crystal & space group & system & functional & remark & result \\
\hline
Ta2NbAsP2 & Amm2, #38 & - & DFT (PBEsol) & - & mean density of states in a window of roughly ±0.2 eV centred on EF 0.172 states/eV per atom; G_VRH 125.2 GPa; modulus of elasticity (Hill average) 311.0 GPa; Hill-averaged Poisson ratio 0.241; longitudinal sound speed in the polycrystalline material 5.997 km s⁻¹; shear sound speed (polycrystalline) 3.501 km s⁻¹ \\
V2Sn3S10 & C2/m, #12 & - & r²SCAN+D3(BJ) & - & mean density of states in a window of roughly ±0.4 eV centred on EF 0.271 states/eV per atom; spin polarisation in the vicinity of the Fermi level 68.23 %; largest atomic spin magnetic moment 1.088 μ_B \\
RuWO5 & Pmma & (110) surface, 6.7 Å film & r²SCAN+rVV10 & - & mean density of states in a window of roughly ±0.2 eV centred on EF 0.279 states/eV per atom \\
Ba4Mg5La(110) slab & P4/mmm, #123 & thickness t = 8.9 Å & r2SCAN meta-GGA & - & ⟨dNN⟩ 3.577 Å; separation of the film's two opposite outermost atomic planes 6.339 Å; shortest nearest-neighbor distance 3.319 Å \\
AuAg4 & - & film, in (001) orientation,, thickness ≈ 10 Å, indexed as {100} in the underlying cubic cell, Li substituted for the outermost Ag & DFT (PBEsol) & doubtful & thickness d from the bottommost to the topmost atom 7.721 Å \\
In2GaAs3 & P21, #4 & - & HSE06 hybrid DFT & - & computed largest Eg near the Fermi energy 0.600 eV; computed occupied-unoccupied gap 0.600 eV \\
MgH4O2I2 & C2/m & Te substituting for I, 1 in 6 & DFT-LDA & - & total magnetic moment per cell 0.999 μ_B; largest atomic spin magnetic moment 0.366 μ_B \\
V4CrMn(110) slab & P4/mmm, #123 & thickness t = 4.1 Å & r²SCAN+rVV10 & - & mean density of states in a window of roughly ±0.2 eV centred on EF 1.520 states/eV per atom \\